DFT results

Formula	Case	Method	Remark	Result
free-standing (010) slab of polar orthorhombic (Pca21) HfO₂ with 6 cation layers	polar along c, peroxide formed by adding 2 O to each face of the 26 Å² cell	r²SCAN+rVV10	the same calculation in HSE06 missed its lab check; the k-mesh can miss a band edge	IP (bulk VBM, higher-vacuum-level side) 9.55 eV; ionisation potential from the bulk valence band maximum at the lower-vacuum-level face 8.25 eV
isolated slab with 6 metal-atom layers built from bulk P42/nmc ZrO₂ in the (001) orientation	orientation given for a 3.6 × 3.6 × 5.2 Å bulk cell, each surface with 1 NH in place of 1 O per 26 Å²	HSE06 on r²SCAN+rVV10 geometries	this method missed its lab check; sensitive to the arrangement of H; the k-mesh can miss a band edge	ionisation energy I from bulk Ev (mean of top and bottom faces) 7.87 eV
free-standing (010) slab of polar orthorhombic (Pca21) Hf₀.₅Zr₀.₅O₂ with 8 cation layers	bare faces, alternately stacked Hf and Zr planes, polar direction parallel to c	r²SCAN+rVV10	not checked against measurements; the k-mesh can miss a band edge	mean ionization potential (IP) of the top and bottom surfaces 7.40 eV; mean electron affinity of the two faces 3.21 eV; theoretical energy gap (counting any surface states) 4.2 eV